Simulation summary

Crystal, Symmetry, System, Method, Remark, Result
WIr5P, P4/mmm, -, r2SCAN meta-GGA, -, formation energy from the elements -0.40 eV atom⁻¹
ScAcO₃, Pnma, spin polarization neglected, r2SCAN+U, -, mass per unit volume 7.64 g/cm^3
KVCl3, P63/mmc, -, r2SCAN+U+rVV10, -, maximum on-site magnetic moment 2.42 μ_B; saturation magnetization 0.00 T
VMnRbO₄, P6₃, -, DFT (PBE), -, theoretical band gap 1.63 eV
FeSc₅Ge₂, Cmcm, -, DFT (PBEsol), -, mass per unit volume 4.69 g/cm^3; electronic DOS g(EF) 0.91 per eV per atom
Fe2GaMoO6, Pna21, -, r2SCAN+U, -, theoretical minimum direct band gap 1.80 eV
TlSc₃N, Pm3̄m, -, DFT (PBE), -, theoretical band gap 0.00 eV
wakefieldite (VCeO₄), -, -, r2SCAN+U, the magnetic order is undecided, total magnetic moment per atom 0.00 Bohr magnetons per atom
FeNa₃O₄, I4̄2m, -, r2SCAN+U, -, mass per unit volume 2.68 g/cm^3
Hg₃Tl₂Se₃S, P1̄, -, HSE06+D3, -, V/N 26.1 Å³ per atom
ordered Rb₀.₇₅K₀.₂₅Br, Pm3̄m, -, r2SCAN meta-GGA, -, bulk modulus B0 14 GPa
NbFe₉O₁₆, P3m1, -, r2SCAN+U, -, "maximum on-site magnetic moment 3.91 μ_B; saturation magnetization 0.61 T; lowest energy among non-FM spin configurations, referenced to FM -170 meV per magnetic atom"